Calculated properties

| Formula | Case | Functional | Remark | Result |
|---|---|---|---|---|
| bare Ru(0001) surface | reaction Ru(EtCp)2 → C14H17Ru* + H* (by C-H scission; Ru(EtCp)2 = bis(ethylcyclopentadienyl)ruthenium) at a full inhibitor layer of pyridine (bound by pyridine → pyridine*; 2.5 per nm²), less one molecule per cell,, 1.57 nm² supercell | r2SCAN+rVV10 | not checked against measurements | ΔE‡ relative to the separated reactants 0.10 eV; ΔE‡ (from the adsorbed state) 1.37 eV; change in transition-state energy due to the inhibitor (inhibited − uninhibited, most favorable site on each) 2.39 eV; reaction energy with the products still adsorbed, referenced to the separated reactants -0.34 eV |
| fluorinated α-Al2O3(0001) with 10.2 F/nm² | ligand transfer F* + SiCl2(CH3)2 → Cl* + SiFCl(CH3)2, which hands Cl to a top Al atom (originally bonded to 2 O and 2 F), 1.37 nm² surface cell | transition-state theory on RPBE//r2SCAN+rVV10 | r2SCAN+rVV10 missed its lab check on barriers; the starting site has a lower form | log10 of the rate in s⁻¹ at which a free site reacts over the barrier with the gas at 1 Torr, 150 °C -10.0; log10 of the rate in s⁻¹ at which a free site reacts over the barrier with the gas at 1 Torr, 250 °C -8.0; log10 of the rate in s⁻¹ at which a free site reacts over the barrier with the gas at 1 Torr, 350 °C -6.6 |
| gaseous RhF3 | 10 Pa in 100 Pa of N2 | unimolecular rate theory on ωB97M(2)//PBE0-D3(BJ) | the same calculation in ωB97M-V missed its lab check on main-group rates | log10 of an upper bound on the summed rates of all one-step unimolecular decomposition channels in s⁻¹ at 100 °C -21.4; log10 of an upper bound on the summed rates of all one-step unimolecular decomposition channels in s⁻¹ at 200 °C -14.4; log10 of an upper bound on the summed rates of all one-step unimolecular decomposition channels in s⁻¹ at 300 °C -10.0; log10 of an upper bound on the summed rates of all one-step unimolecular decomposition channels in s⁻¹ at 400 °C -6.9; lower-limit temperature for total one-step unimolecular decomposition at 0.01 s⁻¹ 670 °C |
| Rh(Me-amd)(CO)2 adsorbed on Rh(111) | Me-amd: N,N'-dimethylacetamidinate | RPBE//rev-vdW-DF2 | the same calculation in rev-vdW-DF2 missed its lab check | ΔE_ads (negative for stable adsorption) -0.97 eV; formation energy with Rh(s), CH4(g), NH3(g), H2O(g) and H2(g) as reference species 8.84 eV |
| bare TiN(100) | reaction [Cl]* + Ru(EtCp)2 → EtCp* + [Cl]Ru(EtCp) (Ru(EtCp)2 = bis(ethylcyclopentadienyl)ruthenium) at a full inhibitor layer of chlorotrimethylsilane (bound by SiMe3Cl → SiC3H9* + Cl*; 2.2 per nm²), 1.78 nm² cell, gas at 10 Pa | transition-state theory on r2SCAN+rVV10 | not checked against measurements; from a constrained structure, not a true saddle; the reference layer relaxed to a lower form; with estimated vibrations | Arrhenius activation energy of the reaction from the adsorbed state at 250 °C 3.27 eV; log10(A / s⁻¹) for the reaction from the adsorbed state at 250 °C 13.5; log10 of the rate constant from the adsorbed state in s⁻¹ at 250 °C -18.0; log10 of the reaction probability at 250 °C -38.8 |
| amorphous HfO2 with 6.7×10¹⁴ OH/cm² | reaction HfCl4 → HfCl3* + Cl* at a full inhibitor layer of 3-hexyne (bound by hexyne + H* → C6H11*; 2.5 per nm²), 1.19 nm² supercell | r2SCAN+rVV10 | not checked against measurements; includes a rearrangement of the surface; one patch of a glass that a learned potential made | reaction energy with the products still adsorbed, referenced to the separated reactants -1.21 eV |
| amorphous SiO2 with 4.1 OH per nm² | reaction C4H10O3P* + H* → C4H10 + HO3P* at a full inhibitor layer of butylphosphonic acid (bound by BuPO3H2 + OH* → PC4H10O3* + H2O; 3.4 per nm²), 1.45 nm² cell | transition-state theory on rev-vdW-DF2//r2SCAN+rVV10 | r2SCAN+rVV10 missed its lab check on layers' densities and losses; one patch of a glass that a learned potential made; other bonds change too; the loss may only thin the layer; the slab has a lower form; with estimated vibrations | log10(net TOF / s⁻¹) at 150 °C, without competing reactions -24.4; log10(net TOF / s⁻¹) at 250 °C, without competing reactions -17.3; log10(net TOF / s⁻¹) at 350 °C, without competing reactions -12.5; log10(net TOF / s⁻¹) at 450 °C, without competing reactions -9.0 |
| Ge | P_i center, [defect] = 1×10²⁰ cm⁻³, q = +1, ignoring scattering from mobile carriers | r2SCAN + T-matrix and Boltzmann transport | this method missed its lab check on dopants that give free carriers | 300 K lattice thermal conductivity with phonon MFPs boundary-limited to 20 nm 6.24 W m⁻¹ K⁻¹; 300 K lattice thermal conductivity with phonon MFPs boundary-limited to 100 nm 10.6 W m⁻¹ K⁻¹; 300 K lattice thermal conductivity with phonon MFPs boundary-limited to 1000 nm 13.9 W m⁻¹ K⁻¹ |
| OSG (SiCOH) with one methyl group per Si atom (modeled as Si22C22O33H66) | reaction Si-CH3 + H2O → Si-OH + CH4 of one molecule with one Si-CH3 bond, site selected for a low-lying product state, Si–C distance 1.83 Å, first shell of 3 O and 1 C for the attacked Si, 3 H and 1 Si for the leaving C, Si–C–neighbor angles 108°, 111°, 113° | rev-vdW-DF2 on r2SCAN+rVV10 geometries | not checked against measurements; the glass is a bond-switching model | initial-state energy (molecule next to the bond) referenced to the free gas and the bare glass 0.01 eV |
| amorphous In-Ga-O with In:Ga = 1:1 | O atom (bonded to 2 In and 2 Ga; 3.34 Å from the defect) at an O vacancy (charge 0; the missing O was bonded to 3 In and 1 Ga; nearest metals Ga at 1.8 Å, In at 1.8 Å, In at 2.2 Å, In at 2.5 Å and Ga at 3.3 Å) | r²SCAN | such values missed their lab check; a learned potential made the glass | ¹⁷O quadrupolar coupling constant C_Q 2.83 MHz; ηQ 0.36 |
| underdense amorphous InGaZnO4 of density 5.53 g/cm³ | O atom (bonded to 3 In; 2.94 Å from the defect) at an O vacancy holding two H (charge 0; as two H on metals; the missing O was bonded to 3 In and 1 Ga; nearest metals Ga at 1.9 Å, In at 2.3 Å, In at 2.4 Å, In at 2.8 Å and In at 3.6 Å) | LAK on r2SCAN geometries | such values missed their lab check; a learned potential made the glass; includes a lasting rearrangement of the glass | ¹⁷O quadrupolar coupling constant C_Q 5.11 MHz |
| Si_Mo defect in a free-standing 2H-MoTe2 monolayer | - | HSE | such values missed their lab check | acceptor ionization energy (0/-) 0.80 eV; (0/-) defect level below the bottom of the conduction band 0.77 eV; CTL (0/-1) w.r.t. vacuum -4.41 eV |